We ran r2SCAN on r2SCAN+rVV10 geometries on a surface O atom (bonded to H and 2 Al, and to In of the adsorbate; donating 2 H bonds to O; level with the adsorbate-free surface's top heavy atom; one of 3 alike) beside intact adsorbed InI3 on hydroxylated α-Al2O3(0001) surface with 15.3 bridging OH groups per nm² (θ = 0.73 nm⁻²) and found that its Bader charge of O (ground state) is -1.49 e, its Bader charge of O (with the core hole, counting its charge) is -0.93 e and its range of the initial-state O 1s shifts over the like atoms (highest less lowest) is 0.13 eV.
We ran r2SCAN on r2SCAN+rVV10 geometries on an O atom (bonded to H and C, and to Hf of the surface; donating an H bond to O) of intact adsorbed HCOOH on bare, unpassivated (001) surface of the monoclinic polymorph of HfO2 (θ = 0.95 nm⁻²) (remark: the surface is metastable, as it has a lower form; at best metastable, as a reacted form is lower; a bond of the surface opens) and found that its Bader charge of O (ground state) is -1.22 e, its Bader charge of O (with the core hole, counting its charge) is -0.94 e and its adsorbate's gain of Bader electrons with the core hole (which overstates the charge transfer) is 0.30.
When a surface O atom (bonded to H and Si, and to Hf of the adsorbate; level with the adsorbate-free surface's top heavy atom) beside the adsorbed product of the step O-HfCl3* + AcOH → O-HfCl2(OAc)* + HCl (earlier: HfCl4 binds at O-H and loses Cl as HCl) on α-cristobalite SiO2(101) with 4.9 single silanols per nm² (coverage 0.61 per nm²) is calculated with r2SCAN on r2SCAN+rVV10 geometries (remark: the product may have lower forms), the Bader charge of O (ground state) is -1.49 e and the Bader charge of O (with the core hole, counting its charge) is -0.93 e.